{"compound": "orthorhombic Pca2₁ ZrO2", "system": "(111) film at +3% biaxial strain", "method": "DFT (r2SCAN)", "remark": "not checked against measurements", "computed bandgap energy [eV]": 4.41}
{"compound": "monoclinic (P21/c) HfO2 with La on 6.25% of the cation sites, Sc on 6.25% of the cation sites and compensating vacancies on 3.12% of the O sites", "system": "stress-free, one quasi-random Hf28La2Sc2O62 cell", "method": "DFT (PBEsol)", "remark": "not checked against measurements", "computed bandgap energy (counting any defect levels) [eV]": 3.93}
{"compound": "Ca-doped antipolar orthorhombic Pbca HfO2 with 3.12% Ca on the cation sites and 1.56% charge-compensating O vacancies on the O sites", "system": "clamped to the polar phase's (001) plane at +3% biaxial strain, in its own lowest orientation, one quasi-random Hf31CaO63 cell", "method": "HSE06 on r2SCAN+rVV10 geometries", "remark": "not checked against measurements", "computed bandgap energy (counting any defect levels) [eV]": 5.78}
{"compound": "vacancy-compensated Gd-doped Pca2₁ HfO2, Gd on 6.25% of cation sites and vacancies on 1.56% of O sites", "system": "(111) film at -3% biaxial strain, one quasi-random Hf30Gd2O63 cell", "method": "HSE06 on r2SCAN+rVV10 geometries", "remark": "not checked against measurements; 4f levels left out", "computed bandgap energy (counting any defect levels) [eV]": 4.82}
{"compound": "monolayer H-MoTe2 on a polar monolayer of CuInP2S6", "system": "√3×√3 on 1×1 cells, rotated by 30°, the polar layer strained to fit, the polar layer's dipole away from H-MoTe2, which lies on its side without the Cu", "method": "optB86b-vdW", "remark": "not checked against measurements", "computed bandgap energy [eV]": 0.43}
{"compound": "anatase-phase TiO2 in which germanium replaces 5 of the titanium atoms in 8 formula units", "system": "one quasi-random cell, stress-free, space group P2", "method": "DD-PBE0 on r2SCAN+rVV10 geometries", "remark": "not checked against measurements", "computed bandgap energy [eV]": 4.69}
{"compound": "non-polar orthorhombic (Pbcn) HfO2 with Ba on 3.12% of the cation sites and compensating vacancies on 1.56% of the O sites", "system": "clamped to the polar phase's (001) plane at -3% biaxial strain, in its own lowest orientation, one quasi-random Hf31BaO63 cell", "method": "DFT (r2SCAN)", "remark": "not checked against measurements", "computed bandgap energy (counting any defect levels) [eV]": 4.54}
{"compound": "polar orthorhombic (Pca21) ZrO2 with Ce on 12.5% of the cation sites, with the dopants filling adjacent cation planes in turn, normal to the polar phase's a axis", "system": "stress-free, Zr28Ce4O64 cell, uniform polarization reversal through the tetragonal structure", "method": "HSE06 on r2SCAN+rVV10 geometries", "computed bandgap energy (at the transition state) [eV]": 4.01}
{"compound": "rutile TiO2 with 1 Sn for Ti in 8 formula units", "system": "(001) film at 0% biaxial strain, space group C2/m", "method": "HSE06 on r2SCAN+rVV10 geometries", "remark": "not checked against measurements", "computed bandgap energy [eV]": 3.53}
{"compound": "Al-doped antipolar orthorhombic Pbca ZrO2 with 6.25% Al on the cation sites and 1.56% charge-compensating O vacancies on the O sites", "system": "clamped to the polar phase's (001) plane at -3% biaxial strain, in its own lowest orientation, one quasi-random Zr30Al2O63 cell", "method": "HSE06 on r2SCAN+rVV10 geometries", "remark": "not checked against measurements", "computed bandgap energy (counting any defect levels) [eV]": 5.20}
{"compound": "Mg-doped monoclinic HfO2 (P21/c) with Mg on 3.12% of cation sites and charge-compensating vacancies on 1.56% of O sites", "system": "clamped to the polar phase's (001) plane at -3% biaxial strain, in its own lowest orientation, one quasi-random Hf31MgO63 cell", "method": "HSE06 on r2SCAN+rVV10 geometries", "remark": "not checked against measurements", "computed bandgap energy (counting any defect levels) [eV]": 5.57}
{"compound": "gadolinium-doped tetragonal Hf0.5Zr0.5O2 (space group P42/nmc) with Gd on 12.5% of its cation sites and compensating vacancies on 3.12% of its O sites", "system": "clamped to the polar phase's (001) plane at +2% biaxial strain, in its own lowest orientation, one quasi-random Hf14Zr14Gd4O62 cell", "method": "HSE06 on r2SCAN+rVV10 geometries", "remark": "not checked against measurements; the tetragonal cell is distorted, and is tetragonal only on average; 4f levels left out", "computed bandgap energy (counting any defect levels) [eV]": 5.58}
{"compound": "anatase-phase TiO2 in which carbon replaces 1 of the titanium atoms in 8 formula units", "system": "stress-free, space group P1", "method": "r2SCAN+rVV10", "remark": "not checked against measurements", "computed bandgap energy [eV]": 2.50}
{"compound": "antimony-doped tetragonal ZrO2 (space group P42/nmc) with Sb on 18.8% of its cation sites and compensating vacancies on 4.69% of its O sites", "system": "stress-free, one quasi-random Zr26Sb6O61 cell", "method": "DFT (LDA)", "remark": "not checked against measurements; the tetragonal cell is distorted, and is tetragonal only on average", "computed bandgap energy (counting any defect levels) [eV]": 2.81}
{"compound": "columnar-ordered Y-substituted wurtzite AlN (Y on 25% of cation sites, filled columns parallel to the c axis)", "system": "stress-free, Al36Y12N48 cell", "method": "HSE06 on r2SCAN+rVV10 geometries", "remark": "this method missed its lab check", "computed bandgap energy (counting any defect levels) [eV]": 4.24}
{"compound": "oxygen-deficient m-ZrO2, S.G. P21/c, 1.56% of the oxygen sublattice vacant without charge compensation", "system": "clamped to the polar phase's (001) plane at 0% biaxial strain, in its own lowest orientation, Zr32O63 cell", "method": "HSE06 on r2SCAN+rVV10 geometries", "remark": "not checked against measurements", "computed bandgap energy (counting any defect levels) [eV]": 2.19}
{"compound": "vacancy-compensated Gd-doped Pca2₁ Hf0.5Zr0.5O2, Gd on 6.25% of cation sites and vacancies on 1.56% of O sites", "system": "(111) film at +1% biaxial strain, one quasi-random Hf15Zr15Gd2O63 cell, uniform polarization reversal with oxygen crossing the cation planes, through Pbcm", "method": "HSE06 on r2SCAN+rVV10 geometries", "remark": "4f levels left out", "computed bandgap energy (at the transition state) [eV]": 4.96}
{"compound": "Ti-doped t-ZrO2 (P42/nmc, 6.25% Ti on cation sites)", "system": "clamped to the polar phase's (001) plane at 0% biaxial strain, in its own lowest orientation, one quasi-random Zr30Ti2O64 cell", "method": "HSE06 on r2SCAN+rVV10 geometries", "remark": "not checked against measurements", "computed bandgap energy (counting any defect levels) [eV]": 5.17}
{"compound": "monoclinic (P21/c) HfO2", "system": "clamped to the polar phase's (111) plane at -2% biaxial strain, in its own lowest orientation", "method": "HSE06 on r2SCAN+rVV10 geometries", "remark": "not checked against measurements; the monoclinic phase is strongly distorted", "computed bandgap energy [eV]": 6.26}
{"compound": "Pbcn-phase HfO2 with Ce substituting 6.25% of the cations", "system": "clamped to the polar phase's (001) plane at 0% biaxial strain, in its own lowest orientation, one quasi-random Hf30Ce2O64 cell", "method": "r2SCAN+rVV10", "remark": "not checked against measurements", "computed bandgap energy (counting any defect levels) [eV]": 2.47}
{"compound": "polar orthorhombic (Pca21) HfO2 with Ga on 18.8% of the cation sites and compensating vacancies on 4.69% of the O sites", "system": "stress-free, one quasi-random Hf26Ga6O61 cell", "method": "hybrid DFT (HSE06)", "remark": "not checked against measurements", "computed bandgap energy (counting any defect levels) [eV]": 5.39}
{"compound": "a parallel bilayer of HfSe2 on ZrSe2 in AbC AbC stacking", "system": "sites lettered from the bottom, anions in capitals, strained to a common lattice", "method": "HSE06 on r2SCAN+rVV10 geometries", "remark": "not checked against measurements", "computed bandgap energy [eV]": 1.09}
{"compound": "Ca-doped monoclinic Hf0.5Zr0.5O2 (P21/c) with Ca on 3.12% of cation sites and charge-compensating vacancies on 1.56% of O sites", "system": "stress-free, one quasi-random Zr16Hf15CaO63 cell", "method": "DFT (LDA)", "remark": "not checked against measurements", "computed bandgap energy (counting any defect levels) [eV]": 3.69}
{"compound": "dysprosium-doped zinc blende GaN, 8.33 at.% on the cation sublattice", "system": "stress-free, one quasi-random Ga44Dy4N48 cell", "method": "HSE06 on r2SCAN+rVV10 geometries", "remark": "this method missed its lab check; 4f levels left out", "computed bandgap energy (counting any defect levels) [eV]": 3.07}
{"compound": "erbium-doped tetragonal HfO2 (space group P42/nmc) with Er on 6.25% of its cation sites and compensating vacancies on 1.56% of its O sites", "system": "stress-free, one quasi-random Hf30Er2O63 cell", "method": "HSE06 on r2SCAN+rVV10 geometries", "remark": "not checked against measurements; 4f levels left out", "computed bandgap energy (counting any defect levels) [eV]": 6.07}
{"compound": "w-AlN:B with B at 4.17% of cation sites", "system": "stress-free, one quasi-random Al46B2N48 cell, lowest unconstrained path found for polarization reversal in 48 formula units", "method": "HSE06 on r2SCAN+rVV10 geometries", "computed bandgap energy (at the transition state) [eV]": 5.18}
{"compound": "monoclinic (P21/c) ZrO2 with Si on 6.25% of the cation sites", "system": "clamped to the polar phase's (111) plane at +3% biaxial strain, in its own lowest orientation, one quasi-random Zr30Si2O64 cell", "method": "DFT (PBEsol)", "remark": "not checked against measurements", "computed bandgap energy (counting any defect levels) [eV]": 3.53}
{"compound": "wurtzite-type AlN containing Si at 6.25% of cation sites and charge-balancing cation vacancies at 2.08% of cation sites", "system": "(0001) film at +2% biaxial strain, one quasi-random Al44Si3N48 cell", "method": "HSE06 on r2SCAN+rVV10 geometries", "remark": "this method missed its lab check", "computed bandgap energy (counting any defect levels) [eV]": 3.90}
{"compound": "rutile TiO2 with 1 In_Ti and 1 H_i per 8-f.u. cell", "system": "lowest arrangement found, stress-free, space group P1", "method": "HSE06 on r2SCAN+rVV10 geometries", "remark": "not checked against measurements", "computed bandgap energy [eV]": 3.73}
{"compound": "bilayer Ga2S3 in the α-In2Se3 structure with oppositely polarized layers (octahedral sides inward, AbBcA BaCcB stacking)", "system": "sites lettered from the bottom, anions in capitals", "method": "HSE06 on r2SCAN+rVV10 geometries", "remark": "not checked against measurements", "computed bandgap energy [eV]": 2.66}
{"compound": "w-GaN:Sc with Sc at 50% of cation sites", "system": "(0001) film at -2% biaxial strain, one quasi-random Ga24Sc24N48 cell", "method": "HSE06 on r2SCAN+rVV10 geometries", "remark": "this method missed its lab check", "computed bandgap energy (counting any defect levels) [eV]": 4.14}
{"compound": "50 cation% Mg-doped layered hexagonal ZnO (buckling suppressed, dopants filling complete columns parallel to c)", "system": "stress-free, Zn24Mg24O48 cell", "method": "HSE06 on r2SCAN+rVV10 geometries", "remark": "this method missed its lab check", "computed bandgap energy (counting any defect levels) [eV]": 3.33}